Calculated properties

Formula & Space group & Functional & Result \\
\hline
Ru₂Cu₃ & #166 & PET-OMat-S (machine-learned potential) & elastic constant C44 64.50 GPa; Poisson's ratio (Hill average) 0.311; longitudinal speed of sound in a polycrystal 5.279 km/s; transverse speed of sound in a polycrystal 2.766 km/s; elastic Debye temperature 392.5 K \\
Mg₃Cd₂ZnTe₆ & #115 & PET-OMAD-S (machine-learned potential) & elastic constant C44 17.17 GPa; Poisson's ratio (Hill average) 0.349; longitudinal speed of sound in a polycrystal 3.413 km/s; transverse speed of sound in a polycrystal 1.645 km/s; elastic Debye temperature 172.2 K \\
SrPbW₂Se₈ & #82 & PET-MAD-S 1.6 (machine-learned potential) & elastic constant C44 8.67 GPa; Poisson's ratio (Hill average) 0.368; longitudinal speed of sound in a polycrystal 2.752 km/s; transverse speed of sound in a polycrystal 1.257 km/s; elastic Debye temperature 136.8 K \\
Ga₂Al₂BP₅ & #160 & GFN1-xTB (tight binding) & elastic constant C44 36.81 GPa; Poisson's ratio (Hill average) 0.291; Vickers hardness (empirical estimate) 5.923 GPa; longitudinal speed of sound in a polycrystal 6.676 km/s; transverse speed of sound in a polycrystal 3.624 km/s; elastic Debye temperature 443.7 K \\
MoAu2 & P6/mmm & MACE-MPA-0 (machine-learned potential) & elastic constant C44 36.09 GPa; Poisson's ratio (Hill average) 0.370; longitudinal speed of sound in a polycrystal 3.917 km/s; transverse speed of sound in a polycrystal 1.778 km/s; elastic Debye temperature 232.3 K \\
In₆GaAs₇ & #146 & DFT-PBEsol & elastic constant C44 24.47 GPa; Poisson's ratio (Hill average) 0.291; Vickers hardness (empirical estimate) 4.194 GPa; longitudinal speed of sound in a polycrystal 4.115 km/s; transverse speed of sound in a polycrystal 2.234 km/s; elastic Debye temperature 246.3 K \\
CuTlSe₂ & #115 & DFT (r2SCAN) & elastic constant C44 27.07 GPa; Poisson's ratio (Hill average) 0.343; longitudinal speed of sound in a polycrystal 3.371 km/s; transverse speed of sound in a polycrystal 1.649 km/s; elastic Debye temperature 186.7 K \\
MgHgPb₂P₄ & #82 & PET-OMAD-S (machine-learned potential) & elastic constant C44 29.22 GPa; Poisson's ratio (Hill average) 0.328; longitudinal speed of sound in a polycrystal 3.684 km/s; transverse speed of sound in a polycrystal 1.863 km/s; elastic Debye temperature 209.1 K \\
Tl₂HCl & #123 & DFT (LDA) & elastic constant C44 2.61 GPa; Poisson's ratio (Hill average) 0.362 \\
KLaTe₄ & #125 & PET-OMat-S (machine-learned potential) & elastic constant C44 8.04 GPa; Poisson's ratio (Hill average) 0.271; longitudinal speed of sound in a polycrystal 2.805 km/s; transverse speed of sound in a polycrystal 1.572 km/s; elastic Debye temperature 155.9 K \\
Ti5Ge3O & P63/mcm & MACE-MPA-0 (machine-learned potential) & elastic constant C44 82.87 GPa; Poisson's ratio (Hill average) 0.289; longitudinal speed of sound in a polycrystal 6.767 km/s; transverse speed of sound in a polycrystal 3.687 km/s; elastic Debye temperature 502.6 K \\
MoCu₃S₄ & #215 & DFT-PBEsol & elastic constant C44 18.47 GPa; largest spin moment on one atom 0.243 μB; Poisson's ratio (Hill average) 0.303; longitudinal speed of sound in a polycrystal 3.759 km/s; transverse speed of sound in a polycrystal 1.997 km/s; elastic Debye temperature 247.7 K \\